Simulation summary

When a Si atom (in I2Si; bonded to 2 I, and to Ta of the surface) of reacted SiI4 (split into I2Si (on Ta) and 2 × I (on Ta)) on bare cubic TaN(100), distorted (coverage 0.65 per nm²) is calculated with RPBE ΔSCF on r2SCAN+rVV10 geometries (remark: its lab check passed, but had no case like this; the thin slab distorts; the surface is metastable, as it has a lower form; the slab is probably too thin, so it may be 0.4 eV off; other products may be lower), the EB(Si 2p3/2) (EF = 0, calibrated to one experimental line) is 99.68 eV.
We ran rev-vdW-DF2//r2SCAN+rVV10 on the reaction O-Ni(acac)* + N2H4 → O-Ni(NHNH2)* + Hacac (co-reactant's ligand exchange; following O-H* + Ni(acac)2 → O-Ni(acac)* + Hacac; the grafted Ni is bonded to one O and one OH of the surface) on α-cristobalite SiO2(101) with 4.9 single silanols per nm² (1.63 nm² cell) (remark: not checked against measurements) and found that its E_ads of the unreacted molecule (negative = bound) is -1.90 eV, its ΔE_rxn from the separated reactants to the separated products is 0.30 eV, its ΔE_rxn from the separated reactants to the separated products, at the most favourable site found is 0.16 eV, its E_rxn with the gaseous product still adsorbed, relative to the separated reactants is -0.81 eV and its desorption energy E_des (gaseous product) is 1.11 eV.
When Ru(EtCp)2 adsorbed on Al-terminated RuAl(100) precovered with 1.9 (EtCp) per nm² (1.61 nm² cell) is calculated with optB88-vdW//rev-vdW-DF2 (remark: the same calculation in rev-vdW-DF2 missed its lab check on clean surfaces; the layer has a lower arrangement that the search missed), the adsorption energy, with more negative values meaning stronger binding is -1.16 eV and the change in adsorbate binding energy from the clean surface (positive = weakened, negative = strengthened) is -0.29 eV.
When AlP (F-43m) at a substitutional S doping level of 7.6×10²⁰ cm⁻³ (P-site dopant fraction x = 3.12%) (periodic array of neutral dopants, at the undoped r2SCAN lattice, no spin-orbit coupling) is calculated with r²SCAN (remark: not checked against measurements), the EF − E_CBM is 0.340 eV.
When the recoil ejection of MoCl from the surface of surface obtained by adding 4.8 Cl atoms per nm² to bare Mo(110) (kick along the outward normal to the group MoCl as a whole with ligands that it shared with its neighbours, which has 10 Mo-Mo, 1 Mo-Cl and 2 Cl-Mo bonds to the surface and whose Mo lies 1.82 Å below the highest atom, 0.84 nm² cell at 0 K) is calculated with r2SCAN+rVV10 on r2SCAN geometries (remark: the same calculation in r2SCAN missed its lab check on differences between elements' cohesive energies), the unrelaxed binding energy of MoCl (cost of removal as a neutral unit, all atoms fixed) is 8.81 eV.
We ran HSE06 ΔSCF on r2SCAN geometries on an O atom (neighbours Ga at 1.85 Å (which has 4 O), Ga at 1.87 Å (4 O), Zn at 1.94 Å (3 O); 2.62 Å from the defect) at an O vacancy (charge 0; the missing O was bonded to 2 In, 1 Ga and 1 Zn; nearest metals Zn at 1.7 Å, In at 2.1 Å, In at 2.1 Å, Ga at 2.5 Å and In at 3.3 Å) in amorphous In-Ga-Zn oxide (In:Ga:Zn = 1:2:1) (remark: not checked against measurements; a learned potential made the glass) and found that its core-electron binding energy shift ΔCEBE of O 1s from the O mean in the defect-free film is 0.15 eV.
When the complex formed by C on a lattice site and Si on a lattice site in diamond-cubic Ge [Fd-3m] (at the measured lattice, charge 0, C3v symmetry, atom: the defect's C, with 1 Si and 3 Ge as neighbours) is calculated with r²SCAN, the on-site IFC along the stiffest principal axis (rest of the lattice fixed) is 12.7 eV/Å², the intermediate principal value of the onsite force-constant tensor Φii (all other atoms clamped) is 9.99 eV/Å² and the smallest eigenvalue of the on-site force-constant matrix with all other atoms held fixed is 9.96 eV/Å².
We ran r²SCAN on an extra Ni atom in amorphous La2Si2O7 (charge +3, Fermi level at mid-gap, mean over cells' lowest sites) (remark: not checked against measurements; a learned potential made the glass; the glass settled further in some cells) and found that its heat of solution relative to bulk Ni is 3.05 eV and its solution energy relative to a free Ni atom is -1.54 eV.
We ran rev-vdW-DF2 on SiH4 on Mo3Si(110) with Si termination and an Br precoverage of 7.4 per nm² (1.35 nm² cell) and found that its length of the Si–H bond in the adsorbed state is 1.49 Å.
We ran r2SCAN+rVV10 on one Ca atom on free-standing monolayer 1T-SnS2 with two S vacancies, one in each face and as close as they can be (remark: this method missed its lab check) and found that its Eb at the lowest-energy site, relative to the free atom (positive = bound) is 4.85 eV, its ΔE at the most stable site vs. bulk Ca is -2.62 eV and its ΔE_min (ref. adatom on pristine sheet) is -0.75 eV.
When an As substitutional on Ga in β-Ga2O3 (charge +1, spin 1/2, on the Ga site with 4 O at a mean 1.84 Å, about Cs symmetry, nucleus: Ga with 6 O at 1.93 to 2.07 Å, 3.35 Å from the atom with the most spin, mean of 2 alike) is calculated with HSE (remark: this charge is never the stable one; the isotropic part lacks core polarization), the isotropic hf interaction constant a of ⁶⁹Ga is 36.6 MHz and the b(⁶⁹Ga) (axial hf term, A∥ = a + 2b) is 2.75 MHz.
We ran PBE0-D3(BJ)/SMD//B3LYP-D4 on the oxidation by aqueous ClO⁻ of the Si-Si bond at a (100)-like SiF2-Si edge site of the H-terminated Si10 cage model of silicon (3 further explicit waters, etchant at 1 mol/L, one-step oxidation) (remark: this method missed its lab check; in ωB97M-V/SMD it lies below a neighboring minimum, so is no barrier from that side) and found that its Gibbs energy of the transition state relative to the separated reactants (2 Si-O bonds form, Si-Si breaks and O-Cl breaks, 25 °C) is 44.5 kJ/mol.
When Sn(OH)–OSnOH + H2O (aqueous Sn–O cleavage, SnO cluster model) (3 further explicit waters, in pure water, hydrolysis) is calculated with PBE0-D3(BJ)/SMD//B3LYP-D4 (remark: this method missed its lab check; includes the metal's uptake of water; the metal may hold too few waters; forms with a further bridge, which can be much lower, were left out), the free energy of the pre-reaction complex with respect to the isolated reactants at 25 °C is -75.6 kJ mol⁻¹ and the relative Gibbs energy of the post-reaction complex (25 °C, separated reactants as zero) is -61.4 kJ mol⁻¹.
We ran rev-vdW-DF2 on SiH2Cl/IrSi(011) (b < a < c setting, Si-terminated) with 19.1 Ir/nm² preadsorbed (1.57 nm² cell) (remark: an adsorbed state may be short-lived) and found that its Bader net charge Q_ads is 0.50 e, its change in work function due to adsorption is -0.02 eV and its highest-frequency harmonic mode of the adsorbate is 2140 cm⁻¹.
We ran HSE06 on r2SCAN geometries on an O atom (bonded to 1 Ga and 3 Zn; 2.94 Å from the defect) at an O vacancy with one H 2.9 Å away (charge -1; as H on metal; the missing O was bonded to 1 Ga and 2 Zn; the metals nearest to the vacant site are Ga at 1.5 Å, Zn at 1.7 Å, Zn at 1.8 Å, Zn at 2.7 Å and Ga at 3.3 Å) in amorphous In-Ga-Zn oxide (In:Ga:Zn = 1:3:6) (remark: such values missed their lab check; a learned potential made the glass; metals trap two of the electrons, and in HSE06 such forms are almost never as stable as charge +1) and found that its ¹⁷O quadrupolar coupling constant C_Q is -2.34 MHz.
When a single F atom on free-standing single-layer 1H-MoS2 with a monovacancy in the upper S plane is calculated with RPBE-D3(0) on r2SCAN+rVV10 geometries (remark: r2SCAN+rVV10 missed the one such barrier measured; bonds of the sheet break open; partly strain, at r2SCAN+rVV10's lattice constant), the energy of the penetration transition state with respect to the isolated atom is 1.86 eV, the energy relative to ½ F2 at the transition state for passing through is 2.84 eV and the penetration TS energy referenced to an adatom on the defect-free sheet is 3.30 eV.
When C on Si's site next to a vacancy of Si in 3C-SiC [F-43m] (3C polytype, charge -1, Cs symmetry, local vibrational mode: the highest of 3, mostly of atoms other than the defect's C, in a phonon gap) is calculated with r²SCAN (remark: its lab check passed, but had no case like this), the ω_harm is 699 cm⁻¹ and the harmonic frequency with ¹³C substituted for ¹²C at the defect C atom is 698 cm⁻¹.
When the reaction AlF3* → AlF2* + F* on Al-terminated D023-ZrAl3(110) is calculated with r2SCAN+rVV10//rev-vdW-DF2 (remark: this method puts whole depositions too far uphill), the ΔrE for separately adsorbed species is 0.36 eV.
We ran r2SCAN+rVV10 on polar orthorhombic (Pca21) HfO2 with La on 6.25% of the cation sites and compensating vacancies on 1.56% of the O sites ((111) film at -3% biaxial strain, one quasi-random Hf30La2O63 cell, uniform polarization reversal with oxygen crossing the cation planes, through Pbcm) and found that its VTS per cation is 32.26 Å³ and its theoretical energy gap (at the transition state) is 3.74 eV.
When the gas-phase ion-pair formation e⁻ + Te(NH2)(OtBu) → Te(OtBu)⁺ + NH2⁻ + e⁻ is calculated with r2SCAN-D4//ωB97X-D3(BJ) (remark: not checked against measurements), the thermochemical threshold at 0 K is 9.51 eV.
We ran r2SCAN on HSE06 geometries on F on O's site next to Zn on Sn's site in rutile SnO2 [P42/mnm] (charge 0, spin 1/2, about Cs symmetry, nucleus: Sn with 6 O at 1.99 to 2.16 Å, 2.16 Å from the atom with the most spin) (remark: the isotropic part lacks core polarization) and found that its Fermi contact term of the ¹¹⁹Sn hyperfine interaction is 131 MHz and its A_dip(¹¹⁹Sn) (A∥ = A_iso + 2A_dip) is 6.19 MHz.
When a C atom (in C2H5Zn; bonded to 3 H and C) of the adsorbed product of the step ZnEt2 → ZnEt* + Et* on bare (111)-oriented silver surface (coverage 0.87 per nm²) is calculated with r2SCAN ΔSCF on r2SCAN+rVV10 geometries (remark: its lab check passed, but had no case like this; the product may have lower forms; a charge-transfer final state, so the main line may lie higher), the EB(C 1s) (EF = 0, calibrated to one experimental line) is 284.47 eV.
We ran PBEsol ΔSCF on HSE06 geometries on an O atom (bonded to 1 Zr at 2.05 Å and 2 Hf at 2.11 to 2.13 Å; 5.1 Å from the defect's centre; 2.8 Å into the amorphous Hf0.5Zr0.5O2 from the interface) at an O vacancy (charge 0; 5.6 Å into the amorphous Hf0.5Zr0.5O2 from the interface) in a stack of bilayer of a-Hf0.5Zr0.5O2 on top of a-SiO2 (remark: atoms' shifts narrowly missed their lab check; one small model of the interface; includes a wider rearrangement of the stack) and found that its O 1s binding energy shift relative to the average inside the defect-free amorphous Hf0.5Zr0.5O2 is -0.06 eV, its initial-state term of the O 1s XPS chemical shift, measured from the mean peak position within the amorphous Hf0.5Zr0.5O2 layer of the model without the defect is -0.12 eV and its core-hole screening part of the oxygen 1s XPS peak shift from the mean position inside the defect-free amorphous Hf0.5Zr0.5O2 layer is 0.06 eV.
We ran HSE06 on r2SCAN+rVV10 geometries on tetragonal P42/nmc Hf0.5Zr0.5O2 co-doped with Al on 6.25% of cation sites and Cl on 3.12% of anion sites (stress-free, one quasi-random Hf15Zr15Al2O62Cl2 cell) (remark: the same calculation in r2SCAN+rVV10 missed its lab check) and found that its E − E_Pca2_1 is 27.6 meV per formula unit.